Computed values

Crystal  Symmetry  Case  Method  Remark  Result
GeSiO4  P21212  +2.4% biaxial strain in the (100) plane, other dimensions held  PET-OMAD-S (machine-learned potential)  -  strain-induced change in total energy 19.06 meV/atom; mean in-plane stress σ∥ (positive = tensile) 14.32 GPa
hcp elemental silver  -  (0001) in-plane biaxial strain of -1.5%  GGA-PBEsol  doubtful  strain-induced change in total energy 5.407 meV/atom
Zn2MgBe2O5  #8  +3% (001) biaxial strain, out-of-plane dimension fixed  CHGNet 0.3.0 (machine-learned potential)  -  strain-induced change in total energy 16.26 meV/atom; mean in-plane stress σ∥ (positive = tensile) 8.185 GPa
BiIn3O6  R3  +2% biaxial strain in the (0001) plane, other dimensions held  GGA-PBEsol  doubtful  strain-induced change in total energy 12.02 meV/atom
VTa3O10  #6  (001) in-plane biaxial strain of -1.5%  PET-MAD-S 1.6 (machine-learned potential)  -  strain-induced change in total energy 5.284 meV/atom; mean in-plane stress σ∥ (positive = tensile) -4.631 GPa
Si3GeO8  C2  +2.25% shear strain between [010] and [001]  rigid-ion Morse (force field)  -  strain-induced change in total energy 1.379 meV/atom; shearing stress (τ) 1.355 GPa
HgSiCSe  -  ultrathin sheet, isotropic in-plane strain of +6%  PET-OMAD-S (machine-learned potential)  -  strain-induced change in total energy 68.56 meV/atom; mean in-plane 2D stress (positive = tensile) 5.131 N/m
CdHgZnTe3  P3m1  -3.6% biaxial strain in the (0001) plane  GGA-PBEsol  -  strain-induced change in total energy 21.21 meV/atom; mean in-plane stress σ∥ (positive = tensile) -3.003 GPa
hexagonal NiMg2  #180  (11-20) in-plane biaxial strain of -0.5%  MACE-MPA-0 (machine-learned potential)  -  strain-induced change in total energy 0.327 meV/atom; mean in-plane stress σ∥ (positive = tensile) -0.606 GPa
AlSb  F-43m  -2.4% uniaxial strain along [110], other dimensions held  GGA-PBEsol  -  strain-induced change in total energy 5.304 meV/atom; tension-positive uniaxial stress -2.472 GPa
ZnMgO2  #156  (0001) in-plane biaxial strain of +1.5%  GGA-PBEsol  -  strain-induced change in total energy 2.987 meV/atom; mean in-plane stress σ∥ (positive = tensile) 2.687 GPa
cubic BTO  #221  -2.4% (001) biaxial strain, out-of-plane dimension fixed  PET-MAD-S 1.6 (machine-learned potential)  -  strain-induced change in total energy 19.98 meV/atom; mean in-plane stress σ∥ (positive = tensile) -11.15 GPa
TaVSi4  P2  +2% biaxial strain in the (100) plane, other dimensions held  PET-OMAD-S (machine-learned potential)  -  strain-induced change in total energy 14.60 meV/atom; mean in-plane stress σ∥ (positive = tensile) 8.313 GPa
AlScLa2O6  #148  under uniaxial strain of +1% in the [1-100] direction, other dimensions fixed  PET-OMat-S (machine-learned potential)  -  strain-induced change in total energy 1.069 meV/atom; tension-positive uniaxial stress 2.974 GPa
Cd3SeTe2  #5  (001) in-plane biaxial strain of +3%  PET-OMAD-S (machine-learned potential)  -  strain-induced change in total energy 8.339 meV/atom; mean in-plane stress σ∥ (positive = tensile) 1.502 GPa
Si3H  -  ultrathin sheet, isotropic in-plane strain of -1%  PET-MAD-S 1.6 (machine-learned potential)  -  strain-induced change in total energy 2.022 meV/atom; mean in-plane 2D stress (positive = tensile) -2.063 N/m